Calculated properties

PBEsol on HSE06 geometries run on m-hafnium oxide, mercury substituting for hafnium, charge -1, spin 1/2, about C1 symmetry, nucleus: Hg with 6 O at 2.12 to 2.40 Å, part of the defect, 2.21 Å from the atom with the most spin finished: integrated spin magnetization in the atom's Voronoi volume = 0.198 electrons
PBEsol on HSE06 geometries run on alpha-Al2O3 (R-3c), N on O's site next to Y on Al's site, charge 0, spin 1/2, about C1 symmetry, nucleus: Y with 5 O at 2.06 to 2.28 Å and 1 N at 2.31 Å, part of the defect, 2.31 Å from the atom with the most spin finished: integrated spin magnetization in the atom's Voronoi volume = 0.027 electrons
DD-PBE0 on HSE06 geometries run on m-zirconia, defect pair of chlorine substituting for oxygen and interstitial fluorine, charge -1, spin 1/2, on the O site with 3 Zr at a mean 2.09 Å, about C1 symmetry, nucleus: Zr with 7 O at 2.05 to 2.28 Å, 5.63 Å from the atom with the most spin finished: integrated spin magnetization in the atom's Voronoi volume = 0.003 electrons
r2SCAN on HSE06 geometries run on 4H-SiC (P63mc), Ti on Si's site next to interstitial N, 4H polytype, charge +2, spin 1/2, on the quasi-cubic site of Si, about Cs symmetry, nucleus: Si with 4 C at 1.84 to 1.90 Å, 2.69 Å from the atom with the most spin, mean of 2 alike finished: integrated spin magnetization in the atom's Voronoi volume = 0.060 electrons